Crystal	Space group	Case	Method	Remark	Result
Hf2 Mo1 Si2 Ta1	Pmc2₁	Zr at the Ta position, 1 in every 4 substituted	DFT-r2SCAN	-	substitution energy E_sub 0.4 eV
ordered Cd₀.₈₇₅Hg₀.₁₂₅S₀.₇₅Te₀.₂₅	P3m1	Cl at the S position (site 1 of 6), 1 in every 18 substituted	DFT-r2SCAN	-	a-axis length 4.309 Å; length of lattice vector c 27.99 Å; ⟨dNN⟩ (dopant site, 4-fold coordination) 2.832 Å; ΔV_atom/V_atom 1.410 %
Ge3 Ru4 Ti1 (1 0 0) surface	I4/mmm	4.2 Å thick	DFT-r2SCAN	-	work function Φ 4.7 eV
elpasolite Rb₂NaAlF₆	-	Pb at the Al position, 1 in every 4 substituted	BLYP	-	total spin magnetic moment of the cell 1 μB; largest atomic spin magnetic moment 0.320 μB
Na2CN2	C2/m	(100) surface, 9.5 Å film	DFT-PBEsol	-	E_surf 0.6 J m⁻²
MgRhIn2	Cmcm	(001) surface, 12.6 Å film	HSEsol	-	theoretical band gap Eg 0.0 eV
Al3 Cu2 Sr1	P6/mmm	-	PBEsol+D3(BJ)	doubtful	N(E) within ~0.4 eV of EF 0.336 states/eV per atom
Bi2 Ga1 Sb1 Te6	Pm	-	MS-B86bl	-	N(E) within ~0.2 eV of EF 0.091 states/eV per atom
ordered Ga₀.₄Al₀.₆N (1 1 0) surface	I4/mmm	8.2 Å thick	r2SCAN+rVV10	-	E_vac − E_VBM 4.8 eV
Ge1 Mn1 Ta1	P6̄2m	W at the Ta position, 1 in every 9 substituted	DFT-PBEsol	doubtful	a-axis length 6.410 Å; length of lattice vector c 3.557 Å; ⟨dNN⟩ (dopant site, 11-fold coordination) 2.752 Å; ΔV_atom/V_atom 0.445 %
N1 Y5	R3̄m	O at the N position, 1 in every 4 substituted	MACE-MPA-0 (machine-learned potential)	-	substitution energy E_sub -2.3 eV
Hf2CrMn3	R-3m	-	DFT-PBEsol	-	N(E) within ~0.4 eV of EF 1.018 states/eV per atom; spin polarization P close to the Fermi level 21.20 %; largest atomic spin magnetic moment 0.877 μB
In5Al2N2P5	Imm2	neutral Al vacancy (next to 4 P), 28-atom cell	DFT-PBEsol	doubtful	total spin magnetic moment of the cell 0.225 μB; largest atomic spin magnetic moment 0.023 μB
Co2 Ni3 Pt2 (112̄0) surface	R3̄m	3.9 Å thick	PBEsol+DMFT	-	maximum PM-phase persistent d-shell moment 1.767 μB; maximum instantaneous local moment of a d shell 1.953 μB; QP mass enhancement 4.289
Mo1 O6 Ta2 (0 0 1) surface	P4₂/mnm	8.5 Å thick	DFT-PBEsol	-	work function Φ 3.9 eV
Nb1 S3 Se1 Sn1	Pm	-	PBEsol+DMFT	-	maximum PM-phase persistent d-shell moment 0.215 μB; maximum instantaneous local moment of a d shell 1.674 μB; QP mass enhancement 1.128